Ti3NbN4 (space group I4/mmm), (100) surface, 8.6 Å film by GGA-PBE -> density of states within about 0.2 eV of the Fermi level 0.528 states/eV per atom
TiNiGe2 (space group Pmn21) by LDA -> density of states within about 0.2 eV of the Fermi level 0.421 states/eV per atom
NiPt$_2$Co (space group Pmmm) by GGA-PBE -> density of states within about 0.2 eV of the Fermi level 1.178 states/eV per atom, mean Fermi velocity 3.053 10⁵ m/s, spin polarisation near the Fermi level -57.38 %, shear modulus (Hill average) 102.8 GPa, Young's modulus (Hill average) 266.7 GPa, largest spin moment on one atom 1.951 μB
Fe2B (space group I4/mcm), (101) surface, 4.8 Å film by LDA -> density of states within about 0.2 eV of the Fermi level 0.834 states/eV per atom, spin polarisation near the Fermi level -40.85 %, largest spin moment on one atom 2.598 μB
NiCu4 (space group C2/m), (001) surface, 10.9 Å film by GGA-PBE -> density of states within about 0.2 eV of the Fermi level 0.499 states/eV per atom
Ni$_2$YB$_2$C (space group I4/mmm), (100)-oriented surface, thickness t = 7.0 Å by GGA-PBE -> density of states within about 0.2 eV of the Fermi level 0.487 states/eV per atom
L12 Al$_3$Ce, (111)-oriented surface, thickness t = 5.0 Å by GGA-PBEsol (remark: doubtful) -> density of states within about 0.2 eV of the Fermi level 2.784 states/eV per atom
Sn$_4$Au (space group Ccce), (110)-oriented surface, thickness t = 11.4 Å by LDA (remark: doubtful) -> density of states within about 0.2 eV of the Fermi level 0.447 states/eV per atom
PdTiSi$_2$ (space group Pmc2$_1$) by GGA-PBEsol -> density of states within about 0.2 eV of the Fermi level 0.432 states/eV per atom
RuNi (space group R-3m), (10-10) surface, 6.0 Å film by r²SCAN -> density of states within about 0.2 eV of the Fermi level 1.714 states/eV per atom
Pt$_2$GeSi (space group Pmc2$_1$), (010)-oriented surface, thickness t = 12.2 Å by LDA -> density of states within about 0.2 eV of the Fermi level 0.478 states/eV per atom
δ′-Ti$_2$N, (001)-oriented surface, thickness t = 6.7 Å by LDA -> density of states within about 0.2 eV of the Fermi level 0.706 states/eV per atom